Calculations on tetragonal Zn₈Pt (#139) with PET-OMAD-S (machine-learned potential) yield an arithmetic mean of the Voigt and Reuss shear moduli of 19.70 GPa, a Hill Young's modulus EH of 55.65 GPa, a second-order elastic constant C11 of 128.0 GPa, a second-order elastic constant C12 of 84.86 GPa, a second-order elastic constant C13 of 102.9 GPa and a second-order elastic constant C33 of 122.5 GPa.
Calculations on orthorhombic AuNi₂La₂ (#65) ((001) biaxial strain, ε∥ = -2.4%, ε⊥ = 0) with vdW-DF-C09 yield a theoretical energy gap of 0.00 eV.